Computed values

Mg3P4Y2 in P3m1 (temperature: 300, mass of: Y, mass: 159.0) was studied in Boltzmann equation in PET-MAD, on a structure that the potential relaxed and DFT didn't, with Y's mass set to 159, where its average lattice thermal conductivity at 300 K from the Boltzmann transport equation (machine-learned potential, mass of one element changed) equals 3.75 W/m·K, its largest eigenvalue of the κl tensor at 300 K (Peierls–Boltzmann equation, machine-learned force field, mass of one species rescaled) equals 4.65 W/m·K, its smallest principal value of the MLIP-based BTE lattice thermal conductivity tensor at 300 K with the mass of one element artificially altered equals 1.95 W/m·K, its lattice thermal conductivity anisotropy ratio κ_max/κ_min at 300 K (BTE, machine-learned potential, one element's mass changed) equals 2.38, its average isotopically pure lattice thermal conductivity at 300 K (BTE, machine-learning potential, atomic mass of one element changed) equals 3.78 W/m·K and its mean relative phonon linewidth at 300 K (BTE, machine-learning potential, one element's mass changed) equals 3.3 %.

Ho2O7Si2 in P21/c (temperature: 300, mass of: Si, mass: 72.6) was studied in Boltzmann equation in PET-OMat, on a structure that the potential relaxed and DFT didn't, with Si's mass set to 72.6, where its average lattice thermal conductivity at 300 K from the Boltzmann transport equation (machine-learned potential, mass of one element changed) equals 2.55 W/m·K, its largest eigenvalue of the κl tensor at 300 K (Peierls–Boltzmann equation, machine-learned force field, mass of one species rescaled) equals 3.19 W/m·K, its smallest principal value of the MLIP-based BTE lattice thermal conductivity tensor at 300 K with the mass of one element artificially altered equals 2.10 W/m·K, its lattice thermal conductivity anisotropy ratio κ_max/κ_min at 300 K (BTE, machine-learned potential, one element's mass changed) equals 1.52, its average isotopically pure lattice thermal conductivity at 300 K (BTE, machine-learning potential, atomic mass of one element changed) equals 2.55 W/m·K and its mean relative phonon linewidth at 300 K (BTE, machine-learning potential, one element's mass changed) equals 2.0 %.

Within Boltzmann equation in PET-OMat, on a structure that the potential relaxed and DFT didn't, with La's mass set to 209, Er2In3LaO9 in P63cm (temperature: 300, mass of: La, mass: 209.0) is found to have an average lattice thermal conductivity at 300 K from the Boltzmann transport equation (machine-learned potential, mass of one element changed) of 6.60 W/m·K, a largest eigenvalue of the κl tensor at 300 K (Peierls–Boltzmann equation, machine-learned force field, mass of one species rescaled) of 7.45 W/m·K, a smallest principal value of the MLIP-based BTE lattice thermal conductivity tensor at 300 K with the mass of one element artificially altered of 6.18 W/m·K, a lattice thermal conductivity anisotropy ratio κ_max/κ_min at 300 K (BTE, machine-learned potential, one element's mass changed) of 1.21, an average isotopically pure lattice thermal conductivity at 300 K (BTE, machine-learning potential, atomic mass of one element changed) of 6.67 W/m·K and a mean relative phonon linewidth at 300 K (BTE, machine-learning potential, one element's mass changed) of 2.5 %.